Computed values

Task: estimate the r2SCAN+rVV10 result for the 121Sb Mössbauer spectrum of Ba8SbP3Br4 (R-3m).
Answer: isomer shift against InSb (Sb) 1.16 mm/s, quadrupole coupling (Sb) -2.31 mm/s, field gradient Vzz (Sb) 5.27 ×10²¹ V/m² and field gradient's asymmetry (Sb) 0.00

Task: estimate the r2SCAN result for ScVB3 (Cmcm).
Answer: electrons per atom (filled shells, Sc 3d) 1.9, band centre from the Fermi level (filled shells, Sc 3d) -2.91 eV, electrons per atom (filled shells, V 3d) 3.8, band centre from the Fermi level (filled shells, V 3d) -2.02 eV, electrons per atom (filled shells, B 2p) 2.6 and band centre from the Fermi level (filled shells, B 2p) -3.85 eV